First-principles data

Q: What does optB88-vdW give for GaZr$_{6}$Si [P-6m2] (remark: doubtful: it includes the strain energy of another functional's geometry)?
A: The ΔH$_{f}$ is -0.33 eV per atom.

Task: estimate the r2SCAN result for TiNb3S4Se4 [P3m1] (remark: doubtful: it includes the strain energy of another functional's geometry).
Answer: ΔH$_{f}$ -1.16 eV per atom